According to r²SCAN+rVV10, a (100)-oriented surface of beryllium zinc sulfide (BeZn$_3$S$_4$) (I$\bar{4}$2m, #121) (10.5 Å thick film) has a conduction band minimum below the vacuum level of 4.98 eV.
According to r²SCAN, a neutral Sc-on-Ga antisite in ScRu2Ga2 (P4/mbm) (30-atom cell, from the pure elements) (remark: doubtful: the cell's symmetry or starting geometry may have kept it from a lower structure) has a formation energy of 0.54 eV.
According to TASK, Cr substituting for Fe in MnFe3 (P63/mmc) (1 in 18) (remark: doubtful) has a density of states N(E) averaged over approximately E$_F$ ± 0.4 eV of 0.817 states/eV per atom, a spin polarisation near the Fermi level of -61.74 %, a total magnetization of the cell of 61.92 μB and a maximum local spin moment of 3.281 μB.
According to AM05, the Se$_{\mathrm{Cl}}$ defect in lithium barium indium chloride (LiBaInCl$_6$) (P312, #149) (dopant: Se, 16.7%) has a theoretical largest energy gap near the Fermi level of 1.490 eV and a theoretical occupied-unoccupied gap of 0.684 eV.
At the rev-vdW-DF2 level, a 2D sheet of Bi$_2$Sb$_4$SeTe$_8$ (Cm, #8) (N = 2 layers) (remark: doubtful) shows an IP of 4.99 eV.
At the HSE06 level, the V$_{\mathrm{Fe}}^{0}$ defect in Fe-Co-Al compound Fe$_2$CoAl$_4$ (I4/mmm, #139) (28-site supercell, all Δμ = 0 relative to the elemental phases) (remark: doubtful: it includes the strain energy of another functional's geometry) shows a formation energy of -0.14 eV.
At the HSE06 level, the Sc$_{\mathrm{Ti}}$ defect (15-fold site) in Ti-Sn compound Ti$_5$Sn$_3$ (P6$_3$/mcm, #193) (1/20 substitution) shows a substitution energy E$_{sub}$ of -0.68 eV.
At the mBEEF level, a neutral S vacancy (site 5 of 6) in Sn4S6SeTe (P3m1) (36-atom cell, from the pure elements) (remark: doubtful: it includes the strain energy of another functional's geometry) shows a formation energy of 1.38 eV.
At the PBEsol level, V12IrRh3 (Fm-3) shows a V/N of 13.2 Å3/atom.
At the r²SCAN+D3(BJ)-ATM level, the Cu$_{\mathrm{Mg}}$ defect in MgTiF$_6$ (magnesium hexafluorotitanate) (Fm$\bar{3}$m, #225) (1/8 substitution) shows a theoretical largest energy gap near the Fermi level of 2.230 eV and a theoretical occupied-unoccupied gap of 0.000 eV.
At the HSE06 level, AgCuZnGeTe$_4$ (I$\bar{4}$, #82) shows a density of states N(E) averaged over approximately E$_F$ ± 0.4 eV of 0.040 states/eV per atom.
According to r²SCAN+D3(BJ)-ATM+SOC, yttrium scandium selenide (YScSe$_2$) (P4/mmm, #123) has a density of states N(E) averaged over approximately E$_F$ ± 0.4 eV of 0.601 states/eV per atom.
According to r²SCAN, tin bismuth antimonide (Sn$_5$BiSb$_4$) (Fmmm, #69) has a length of lattice vector a of 6.149 Å, a lattice constant b of 6.191 Å and a lattice parameter c of 30.91 Å.
At the HSE06 level, a (010)-oriented surface of Fe-Pd-Au compound FePd$_6$Au$_5$ (Cmmm, #65) (6.0 Å thick film) shows a work function of 5.18 eV.
According to N12-SX, a (11$\bar{2}$0)-oriented surface of FrPbCO$_3$F (P$\bar{6}$m2, #187) (5.4 Å thick film) has a theoretical lowest direct bandgap of 5.057 eV.
At the r²SCAN+SOC level, a (100)-oriented surface of platinum silver boride (Pt$_2$AgB) (P2$_1$/m, #11) (11.2 Å thick film) (remark: doubtful: it includes the strain energy of another functional's geometry) shows a γ$_{surf}$ of 1.50 J/m^2.
According to v2-sregTM, the V$_{\mathrm{Pd}}^{0}$ defect (next to 10 Pd and 2 Ta) in Ta-Pd compound TaPd$_7$ (C2/m, #12) (periodic cell with 32 atoms) has a density of states N(E) averaged over approximately E$_F$ ± 0.4 eV of 0.577 states/eV per atom.
According to HSEsol, the (10-10) surface of HfMoSi (P-62m) (6.1 Å film) has a work function of 4.10 eV.
At the PBEsol level, a (100)-oriented surface of scandium iron arsenide (ScFe$_4$As$_2$) (P4$_2$/mnm, #136) (6.9 Å thick film) shows a work function of 4.59 eV.
According to HSE06, the Fe$_{\mathrm{Ni}}$ defect (next to 7 Al, 1 Cu and 6 Ni) in Ni-Cu-Al compound Ni$_6$CuAl$_5$ (C2/m, #12) (1/12 substitution) has a density of states N(E) averaged over approximately E$_F$ ± 0.4 eV of 0.336 states/eV per atom.
At the PBE0@PBE level, a 2D sheet of 2H-cadmium iodide (1 monolayer) shows an IP of 7.31 eV.
According to BEEF-vdW, a (110)-oriented surface of gold copper germanide (Au$_5$Cu$_4$Ge) (P4/mmm, #123) (6.6 Å thick film) (remark: doubtful) has a density of states N(E) averaged over approximately E$_F$ ± 0.2 eV of 0.338 states/eV per atom.
At the MS-B86bl level, the Au$_{\mathrm{Cu}}$ defect in a sheet of copper tin chloride (Cu$_2$SnCl$_6$) (1/8 substitution) shows an IP of 5.78 eV.
At the HSE06 level, a (110)-oriented surface of Y-Ag-Zn compound Y$_3$AgZn$_2$ (P4/mmm, #123) (5.0 Å thick film) (remark: doubtful: it includes the strain energy of another functional's geometry) shows a γ$_{surf}$ of 1.16 J/m^2.